Computed values

r2SCAN predicts that an O atom (bonded to 2 In, 1 Ga and 1 Zn; 3.52 Å from the defect) at an O vacancy (charge +2; the missing O was bonded to 2 In and 1 Zn; nearest metals Zn at 2.0 Å, In at 2.1 Å, In at 2.3 Å, Zn at 2.7 Å and Zn at 3.1 Å) in amorphous InGaZnO4 (remark: such values missed their lab check; a learned potential made the glass) has an electric quadrupole coupling constant C_Q of the O-17 nucleus of -2.77 MHz and an electric field gradient asymmetry parameter of 0.26.